Simulation summary

Crystal  Symmetry  lab value  Theory  Result
MgTlO6I  P312  -  DFT-HSE06  heat of formation -0.92 eV per atom
Ga3AlN4  P-43m  Al0.25Ga0.75N (alloy): optical gap = 4.2 eV (film, nanostructure, 10 K, approximate absorption edge, waveguide layer in GaN quantum dot heterostructure, photoluminescence excitation)  DD-RSH-CAM  calculated E_gap 4.09 eV
Na2SrBr4  C2/m  -  DFT-r2SCAN  V/N 32.6 Å3/atom
LaScPt2Zn  I-4m2  -  BEEF-vdW  heat of formation -0.98 eV per atom
ScHfP2  I41/amd  -  PET-OMAD-S (machine-learned potential)  heat of formation -1.48 eV per atom
HfPdGe  Pnma  -  PET-OMAD-S (machine-learned potential)  θD from the mean sound velocity 327.6 K
YAgO2  P63/mmc  -  DFT-PBEsol  min. optical phonon freq. at Γ (imag. as negative) 30.42 cm⁻¹; average high-frequency dielectric constant 5.141; static refractive index n(0) averaged over directions 2.267; Δn (ne − no) -0.079
GaAlIn2Sb4  Cm  -  DFT-HSE06  heat of formation -0.24 eV per atom